DFT results

Within PBE0-D3(BJ) on r²SCAN+rVV10 geometries, the reaction Si-N + HCl → Si-Cl + H-N of one molecule with one Si-N bond in Si46N32C26H28 model of a-SiCN:H at 21 at% H (via the lowest-energy TS located among the bonds studied) (remark: barely checked against measurements; the glass is a bond-switching model; this glass's gap and easiest reactions may be those of defects; probably about 0.2 eV too low, to judge by coupled cluster on molecules; the molecule may have easier ways to react; the attacked bond doesn't fully break) is found to have a barrier height from the molecule's lowest-energy configuration adjacent to the bond of 0.18 eV.

The etch step (*O)SiF3 + HF(g) → *OH + SiF4(g) (HF breaking the last Si-O back bond; once the site has reacted with 2 HF) on amorphous SiO2 with 4.1 × 10¹⁴ F atoms/cm² (reacting Si initially has nearest neighbors F at 1.56, 1.57 and 1.57 Å and O at 1.60 Å and loses its bond to the one at 1.60 Å, 1.45 nm² cell) was studied in HSE06-D3(BJ)//r²SCAN+rVV10 (remark: r2SCAN+rVV10 missed its lab check on barriers; one patch of a glass that a learned potential made; one site of one small amorphous model; the surface is metastable, as it has a lower form), where its activation barrier relative to the adsorbed reactants equals 1.17 eV, its transition-state energy relative to the separated reactants equals 0.82 eV and its backward activation energy E_a,b (adsorbed products as reference) equals 1.12 eV.